ωB97X-D3(BJ) gives the exchange reaction Ni(CH2CHCH2)2(g) + SiCl(CH3)3(g) → Ni(CH2CHCH2)Cl(g) + Si(CH2CHCH2)(CH3)3(g) a new Ni–Cl bond length in the first product of 2.08 Å, a Mayer bond order (MBO) of the newly formed Ni–Cl bond in the first product of 0.92, a Hirshfeld charge of Ni in the first product of 0.16 e, a r_Si–C (new bond in product 2) of 1.89 Å, a MBO of the newly formed Si–C bond in product 2 of 1.03 and a charge on the silicon centre in the second product by Hirshfeld partitioning of 0.39 e.
transition-state theory with Eckart tunneling on CCSD(T)//ωB97X-D3(BJ) predicts that the gas-phase formation of ZrBrCl3 and HCl from ZrCl4 and HBr by protonolysis (remark: the same calculation in ωB97M-V missed its lab check on rates; its basis overbinds saddles with such heavy atoms, so the barrier is probably too low) has a log₁₀ of the second-order rate constant (cm³ molecule⁻¹ s⁻¹) in the infinite-pressure limit at 100 °C of -16.4, a log₁₀ of the second-order rate constant (cm³ molecule⁻¹ s⁻¹) in the infinite-pressure limit at 200 °C of -15.6, a log₁₀ of the second-order rate constant (cm³ molecule⁻¹ s⁻¹) in the infinite-pressure limit at 300 °C of -15.0 and a log₁₀ of the second-order rate constant (cm³ molecule⁻¹ s⁻¹) in the infinite-pressure limit at 400 °C of -14.6.